We ran HSE06 on Zn7CdO8 in P3m1 ((11-20)-plane biaxial strain: +2%) and found that its calculated direct gap Eg,dir is 1.667 eV, its strain energy is 6.194 meV per atom and its mean in-plane normal stress in the tension-positive convention is 4.040 GPa.
When 1T-HfSe2 in P-3m1 is calculated with optB88-vdW, the calculated band gap Eg is 0.59 eV. In the lab, HfSe2 (P-3m1) shows a band gap of 1.1 eV.
When a nanosheet of TiS2 is calculated with PBEsol, the softest optical mode frequency at q = 0 (negative if unstable) is 154.7 cm-1.
We ran HSEsol on C6N6O3 in P2_1/c and found that its calculated band gap Eg is 5.02 eV.
We ran vdW-DF-C09 on CaAg2Si2 in I4/mmm (+2.4% biaxial strain in the (100) plane) and found that its calculated band gap Eg is 0.00 eV.
We ran SCAN+rVV10 on HgLi2SiSe4 in Aem2 and found that its effective mass of electrons is 0.27 m_e.
When HfGeSeTe3 in Cmc21 is calculated with r2SCAN+D3(BJ), the orientationally averaged effective hole mass (harmonic average) is 0.478 m_e.
When ZnIrFeTi in F-43m (up-up-down-down magnetic structure) is calculated with MGGAC, the density of states within about 0.4 eV of the Fermi energy is 0.751 states/eV per atom and the largest single-site spin moment (m_max) is 2.631 Bohr magnetons.